DFT results

Formula & Symmetry & Theory & Bulk modulus [GPa] & measured \\
\hline
VPd2Au2 & I4/mmm & r²SCAN & 161 & - \\
AgPtPdY & Pmmm, orthorhombic & r²SCAN & 133 & - \\
C$_{24}$H$_{20}$N$_6$O$_2$ & P$\bar{1}$, triclinic & r2SCAN+rVV10 & 16 & - \\
In$_2$SrGe$_2$ & P$\bar{3}$m1, trigonal & r²SCAN & 48 & - \\
TiPd2Pt & P4/mmm & r²SCAN & 219 & - \\
VW14Mo & Cmmm & r²SCAN & 311 & - \\
NOClF4 & I4cm & r2SCAN+rVV10 & 26 & - \\
Mn$_6$VTi$_5$ & Immm, orthorhombic & r²SCAN & 67 & - \\
HoHSe & P-6m2 & r²SCAN & 92 & - \\
Pt$_2$Ru$_3$V$_3$ & Pmmm, orthorhombic & r²SCAN & 255 & - \\
BiCa$_3$As & Pmmn, orthorhombic & r2SCAN+rVV10 & 41 & - \\
Mn$_2$Ba$_2$S$_5$ & C2/m, monoclinic & r²SCAN & 48 & - \\
RuTa$_3$Hf$_2$ & P6$_3$/mmc, hexagonal & r²SCAN & 187 & - \\
Rh$_3$Zn$_3$O$_8$ & R$\bar{3}$m, rhombohedral & r²SCAN & 190 & - \\
Al$_4$CuPdSc$_2$ & Amm2, orthorhombic & r²SCAN & 110 & - \\
Rh$_9$LaSr$_2$ & R$\bar{3}$m, rhombohedral & r²SCAN & 137 & - \\
Zn$_3$CoY$_2$ & Cm, monoclinic & r²SCAN & 71 & - \\
ordered Ga$_{0.2}$Al$_{0.8}$Sb & Imm2, orthorhombic & r2SCAN+rVV10 & 57 & - \\
N & R-3c & r2SCAN+rVV10 & 3 & bulk modulus = 2.98 GPa (hexagonal ε, high-pressure phase, extrapolated to zero pressure, diamond anvil XRD) \\
NiEu$_2$BaO$_5$ & Immm, orthorhombic & r2SCAN+U & 133 & - \\
TiO$_2$ & P3$_1$21, trigonal & r²SCAN & 7 & TiO2 (tetragonal): bulk modulus = 206 GPa (polycrystal, 293 K) \\
ZnHfTeO6 & P-31c & r²SCAN & 137 & - \\
IrSr$_3$O$_6$ & P1, triclinic & r²SCAN & 102 & - \\
GaBaSi & P$\bar{6}$m2, hexagonal & r²SCAN & 54 & - \\
AgY$_2$Si$_2$ & P4/mbm, tetragonal & r²SCAN & 88 & - \\
NbRhO$_4$ & Cmmm, orthorhombic & r²SCAN & 248 & - \\
GaAg$_3$Ca$_4$ & P4/mmm, tetragonal & r²SCAN & 41 & - \\
Ca$_3$Ge$_5$ & P$\bar{6}$2m, hexagonal & r²SCAN & 46 & - \\
Sr2NiPdAl4 & Amm2 & r²SCAN & 58 & - \\
In$_5$Cu$_2$Ca & Immm, orthorhombic & r²SCAN & 61 & - \\
Ir$_2$Ta$_5$Ti & P$\bar{4}$m2, tetragonal & r²SCAN & 247 & - \\
ZnCdTeSe & Cc, monoclinic & r2SCAN+rVV10 & 53 & - \\